Simulation summary

According to HSE06, triclinic Zn2Sn2Bi2PAs (P1) (remark: doubtful: it includes the strain energy of another functional's geometry) has an energy of mixing from Zn2Sn2P3As and Zn2Sn2Bi3As in the C2 structure of 17.53 meV/atom.